{"compound": "Cu2O(100) with 5.6 bridging OH per nm² (a model of copper's native oxide)", "system": "reaction O-H* + Hf(OiPr)4 → O-Hf(OiPr)3* + iPrOH (Hf(OiPr)4 = tetraisopropoxohafnium), 1.43 nm² cell", "method": "optB88-vdW//r2SCAN+rVV10", "remark": "r2SCAN+rVV10 missed its lab check on barriers; crowded by its periodic images; includes a rearrangement of the surface", "surface reaction barrier starting from the adsorbed state [eV]": 0.15}
{"compound": "α-cristobalite SiO2(101) with 4.9 single silanols per nm²", "system": "etch step (*O)3Si(CF3) + H2O(g) → (*O)2Si(CF3)(OH) + *OH (H2O breaking the Si-O back bond), 1.63 nm² cell", "method": "r2SCAN+rVV10", "remark": "this method missed its lab check on barriers; a higher saddle may lie on the way", "E_act (adsorbed reactants → TS) [eV]": 1.42, "ΔE‡ measured from the separated reactants [eV]": 0.82, "back-reaction barrier [eV]": 0.91}